Crystal & Space group & System & Theory & Remark & Result & experiment \\
\hline
monoclinic AlB$_4$N$_3$As$_2$ & No. 8 & - & GFN1-xTB (tight binding) & doubtful: it relaxed to a cell whose proportions differ from the given one's by over 8% & directional harmonic mean hole mass ⟨1/m$_h$*⟩⁻¹ 0.732 m₀ & - \\
8H-zinc(II) sulfide & - & P = 6 GPa & DFT (PBEsol) & - & directional harmonic mean hole mass ⟨1/m$_h$*⟩⁻¹ 0.402 m₀ & ZnS (phase not stated) at ambient pressure: hole mass = 0.58 m_e (300 K, zincblende and wurtzite not distinguished) \\
Li2CdSnS4 & Pmn21 & +3% biaxial strain in the (010) plane, other dimensions held & DFT (PBE) & - & directional harmonic mean hole mass ⟨1/m$_h$*⟩⁻¹ 0.782 m₀; energy difference ΔE with respect to the unstrained lattice 10.63 meV per atom; average in-plane stress (tensile positive) 2.428 GPa & - \\
monoclinic K$_2$La$_2$SiC$_3$O$_{12}$ & No. 6 & (001) plane strained biaxially by +2.25% & DFT (PBEsol) & doubtful & directional harmonic mean hole mass ⟨1/m$_h$*⟩⁻¹ 2.598 m₀ & - \\
tetragonal Ba$_2$Zr$_6$BCl$_{17}$ & No. 87 & (110)-plane biaxial strain: +2.4%, cell clamped out of plane & DFT (PBEsol) & doubtful & directional harmonic mean hole mass ⟨1/m$_h$*⟩⁻¹ 2.395 m₀ & - \\
Al5PAs4 & Cm & on the lattice of Ga5PAs4 & r2SCAN meta-GGA & - & directional harmonic mean hole mass ⟨1/m$_h$*⟩⁻¹ 0.292 m₀ & - \\
cubic magnesia & No. 225 & - & DFT-LDA & - & directional harmonic mean hole mass ⟨1/m$_h$*⟩⁻¹ 0.842 m₀ & - \\
orthorhombic ordered W$_{0.75}$Mo$_{0.25}$Se$_2$ & No. 25 & (010)-plane biaxial strain: +1.5%, cell clamped out of plane & GFN1-xTB (tight binding) & - & directional harmonic mean hole mass ⟨1/m$_h$*⟩⁻¹ 0.702 m₀; energy difference ΔE with respect to the unstrained lattice 5.111 meV per atom; average in-plane stress (tensile positive) 2.756 GPa & - \\